{"compound": "Ca2Au3ZnGe4", "space_group": "P-4m2", "method": "DFT-r2SCAN", "mean Bader atomic volume of calcium [Å3]": 14.2, "mean Bader atomic volume of gold [Å3]": 25.8, "mean Bader atomic volume of zinc [Å3]": 15.3, "mean Bader atomic volume of germanium [Å3]": 19.8}
{"compound": "C16H39NaO6Si3", "space_group": "R3", "method": "r2SCAN+rVV10", "mean Bader atomic volume of sodium [Å3]": 8.4, "mean Bader atomic volume of hydrogen [Å3]": 7.1, "mean Bader atomic volume of silicon [Å3]": 4.1, "mean Bader atomic volume of carbon [Å3]": 10.8, "mean Bader atomic volume of oxygen [Å3]": 14.4}
{"compound": "Ti6IrSb", "space_group": "Pm-3", "method": "DFT-r2SCAN", "mean Bader atomic volume of titanium [Å3]": 12.7, "mean Bader atomic volume of iridium [Å3]": 29.1, "mean Bader atomic volume of antimony [Å3]": 27.3}
{"compound": "KCuNpCl6", "space_group": "P-31c", "method": "r2SCAN+U+rVV10", "mean Bader atomic volume of potassium [Å3]": 21.5, "mean Bader atomic volume of copper [Å3]": 12.4, "mean Bader atomic volume of neptunium [Å3]": 18.3, "mean Bader atomic volume of chlorine [Å3]": 32.7}
{"compound": "Sr2Ag2Sn", "space_group": "C2/c", "method": "DFT-r2SCAN", "mean Bader atomic volume of strontium [Å3]": 21.0, "mean Bader atomic volume of silver [Å3]": 28.8, "mean Bader atomic volume of tin [Å3]": 39.5}
{"compound": "Y4BiSbSe2", "space_group": "P2/m", "method": "r2SCAN+rVV10", "mean Bader atomic volume of yttrium [Å3]": 16.6, "mean Bader atomic volume of bismuth [Å3]": 41.5, "mean Bader atomic volume of antimony [Å3]": 40.5, "mean Bader atomic volume of selenium [Å3]": 33.3}
{"compound": "Hf2TiNiPd3As4", "space_group": "Pm", "method": "DFT-r2SCAN", "mean Bader atomic volume of hafnium [Å3]": 13.5, "mean Bader atomic volume of titanium [Å3]": 10.7, "mean Bader atomic volume of nickel [Å3]": 12.8, "mean Bader atomic volume of palladium [Å3]": 17.8, "mean Bader atomic volume of arsenic [Å3]": 20.5}
{"compound": "NaCa2MnCl8", "space_group": "P2/m", "method": "r2SCAN+U+rVV10", "mean Bader atomic volume of sodium [Å3]": 9.3, "mean Bader atomic volume of calcium [Å3]": 13.2, "mean Bader atomic volume of manganese [Å3]": 9.7, "mean Bader atomic volume of chlorine [Å3]": 32.1}
{"compound": "Tl2MnSiSe4", "space_group": "I-42m", "method": "r2SCAN+rVV10", "mean Bader atomic volume of thallium [Å3]": 27.1, "mean Bader atomic volume of manganese [Å3]": 15.1, "mean Bader atomic volume of silicon [Å3]": 8.6, "mean Bader atomic volume of selenium [Å3]": 32.4}
{"compound": "ZrV2Mn3", "space_group": "P4/mmm", "method": "DFT-r2SCAN", "mean Bader atomic volume of zirconium [Å3]": 17.3, "mean Bader atomic volume of vanadium [Å3]": 12.4, "mean Bader atomic volume of manganese [Å3]": 16.6}
{"compound": "C20H18OS", "space_group": "P21", "method": "r2SCAN+rVV10", "mean Bader atomic volume of carbon [Å3]": 9.7, "mean Bader atomic volume of hydrogen [Å3]": 6.7, "mean Bader atomic volume of oxygen [Å3]": 19.1, "mean Bader atomic volume of sulfur [Å3]": 24.8}
{"compound": "CsIn2CrCl6", "space_group": "Pmn21", "method": "r2SCAN+U+rVV10", "mean Bader atomic volume of cesium [Å3]": 38.5, "mean Bader atomic volume of indium [Å3]": 31.3, "mean Bader atomic volume of chromium [Å3]": 9.2, "mean Bader atomic volume of chlorine [Å3]": 29.1}
{"compound": "BaSrAuGe3", "space_group": "Fmmm", "method": "DFT-r2SCAN", "mean Bader atomic volume of barium [Å3]": 27.1, "mean Bader atomic volume of strontium [Å3]": 20.8, "mean Bader atomic volume of gold [Å3]": 30.9, "mean Bader atomic volume of germanium [Å3]": 26.8}
{"compound": "BaZnAl2", "space_group": "R-3m", "method": "DFT-r2SCAN", "mean Bader atomic volume of barium [Å3]": 31.4, "mean Bader atomic volume of zinc [Å3]": 27.7, "mean Bader atomic volume of aluminum [Å3]": 22.8}
{"compound": "Fe2NiIr6", "space_group": "P42/mnm", "method": "DFT-r2SCAN", "mean Bader atomic volume of iron [Å3]": 9.2, "mean Bader atomic volume of nickel [Å3]": 10.1, "mean Bader atomic volume of iridium [Å3]": 15.4}
{"compound": "La4PdAgAu2", "space_group": "R-3m", "method": "DFT-r2SCAN", "mean Bader atomic volume of lanthanum [Å3]": 23.1, "mean Bader atomic volume of palladium [Å3]": 28.8, "mean Bader atomic volume of silver [Å3]": 27.8, "mean Bader atomic volume of gold [Å3]": 31.4}